DFT results

- A15 Ta₃Sn, Nb_{Ta} defect, on 1 of 24 sublattice sites: PBE (remark: doubtful) density of states within about 0.4 eV of the Fermi level 0.922 states/eV per atom
- B2 PdMn (Pm-3m), Pt substituting for Mn, 1 in 16: PBE density of states within about 0.4 eV of the Fermi level 0.558 states/eV per atom, spin polarisation near the Fermi level 1.42 %, net spin moment of the cell 4.783 μB, largest spin moment on one atom 3.932 μB
- CdSn5O6 (Pmm2), N substituting for O (site 2 of 4), 16.7% N: PBE+D3(BJ) (remark: doubtful: the average over energy may be far from the value at the Fermi level itself, and can even change the other way) density of states within about 0.4 eV of the Fermi level 0.156 states/eV per atom
- tungsten rhenium oxide WRe₂O₉ (No. 123), N_{O} defect (site 1 of 4), 5.56% N doping: r2SCAN density of states within about 0.4 eV of the Fermi level 0.175 states/eV per atom